DFT results

crystal	space group	method	result
Si2AsP	P-6m2	rev-vdW-DF2	volume 21.8 Å³/atom
In2Ga4O9	P63/mcm	DFT-HSE06	calculated least direct gap 3.50 eV; calculated band gap with spin-orbit coupling 3.37 eV